Computed values

According to rMS-RPBEl, the (11-20) surface of RbNaTeBr6 in P312 (14.7 Å film) has an ionisation energy of 6.0 eV.
At the HSE06@PBE level, an ultrathin sheet of SnPbTe2 in Amm2, orthorhombic (1-layer-thick film) (remark: doubtful) shows an ionisation energy of 4.2 eV.
According to DFT-LDA, the (100) surface of LiZnPO4 in I-4 (11.8 Å film) has an ionisation energy of 7.9 eV.
According to HSE06 hybrid DFT, Pb2MgS2Se (10-10) in P-3m1, trigonal (14.0-Å-thick slab) has an ionisation energy of 5.0 eV.
At the r2SCAN meta-GGA level, SrGeV2O8 (100) in C2/m, monoclinic (8.4-Å-thick slab) shows an ionisation energy of 6.7 eV.
At the WC level, ScYCS (11-20) in R3m, rhombohedral (5.3-Å-thick slab) shows an ionisation energy of 2.9 eV.
At the r2SCAN+rVV10 level, the (001) surface of AgBO2 in C2/c (9.5 Å film) shows an ionisation energy of 6.5 eV.
At the HISS level, Ga6P5Sb (010) in Cm, monoclinic (17.6-Å-thick slab) shows an ionisation energy of 5.3 eV.
According to HSE12s, AlN (110) in P42/mnm, tetragonal (13.1-Å-thick slab) has an ionisation energy of 6.6 eV. In experiments on AlN (P63mc), the ionisation energy is 9.5 eV (air-exposed epitaxial film, unchanged after sputter and anneal, synchrotron ARUPS).
According to HSE06 hybrid DFT, the (001) surface of CuMnBiSe3 in P21/m (16.5 Å film) (remark: not the ground state) has an ionisation energy of 5.7 eV.
At the r2SCAN meta-GGA level, the (11-20) surface of Bi2Sb2Te3 in R-3m (8.7 Å film) shows an ionisation energy of 4.5 eV.
At the mTASK level, an ultrathin sheet of Hf3S3Se2Te (remark: doubtful) shows an ionisation energy of 5.2 eV.